Computed values

Task: estimate the HSE06 result for WZr2TiN2 in Amm2 (remark: doubtful: it includes the strain energy of another functional's geometry).
Answer: E_form -1.04 eV atom⁻¹

Q: What does LDA give for Y2CuGa in Fm-3m?
A: The E_form is -0.45 eV atom⁻¹.

Task: estimate the HSE06+D3(BJ) result for Sb3AsO4F4 in P1 (remark: doubtful: it relaxed to a cell whose proportions differ from the given one's by over 8%).
Answer: E_form -1.71 eV atom⁻¹

Q: What does r2SCAN give for Ba2MgSeO6 in Fm-3m?
A: The E_form is -2.24 eV atom⁻¹.

Task: estimate the r2SCAN result for Au2CuIn2Sn in R3m.
Answer: E_form -0.13 eV atom⁻¹

Q: What does PBEsol give for TaNb2N5 in Cmc2_1?
A: The E_form is -1.02 eV atom⁻¹.

Q: What does PBEsol give for copper bismuth oxide in P4/ncc (remark: not the ground state)?
A: The E_form is -1.08 eV atom⁻¹.

Q: What does OFR2 give for NbVTa2 in Fm-3m?
A: The E_form is 0.04 eV atom⁻¹.

Q: What does r2SCAN+D3(BJ) give for Cu2B2STe2Se in C2 (remark: doubtful: it includes the strain energy of another functional's geometry)?
A: The E_form is -0.07 eV atom⁻¹.

Q: What does HSE06 give for Y4AsP2Te in Cmmm?
A: The E_form is -1.78 eV atom⁻¹.

Q: What does r2SCAN+D3(BJ)-ATM give for SrMgSe4 in I222?
A: The E_form is -1.20 eV atom⁻¹.

Task: estimate the PBEsol result for Ag2GaBO4 in I-4.
Answer: E_form -1.34 eV atom⁻¹

Task: estimate the PET-OMat-S+D3(BJ) (machine-learned potential) result for Al2Ga4As3Sb3 in P3m1.
Answer: E_form -0.18 eV atom⁻¹

Q: What does MS2 give for CaLuNi2As2 in P-3m1 (remark: doubtful: it includes the strain energy of another functional's geometry)?
A: The E_form is -0.90 eV atom⁻¹.

Q: What does PBEsol give for NbW4TiC6 in P-6m2?
A: The E_form is -0.24 eV atom⁻¹.

Q: What does r2SCAN+rVV10 give for MgZn5S2Te4 in Cm?
A: The E_form is -0.76 eV atom⁻¹.